DFT results

- shorted MFM capacitor with a Pca21 Hf0.5Zr0.5O2(001) ferroelectric layer and LaNiO3(001) electrodes (NiO2 termination), 8 cation planes thick, ordered alloy, cubic perovskite LaNiO3 strained to fit the film, abrupt single-domain model, polarization counted from cubic fluorite: PBEsol with a finer k-mesh on r2SCAN+rVV10 geometries (remark: the same calculation in HSE06 missed its lab check; the electrode is strained by up to 6.2%; an electrode reconstructed; a band edge is near the Fermi level in r2SCAN+rVV10, so carriers may spill into the film) hole barrier (interface that the polarization points away from) 0.15 eV, hole barrier (interface that the polarization points toward) 0.16 eV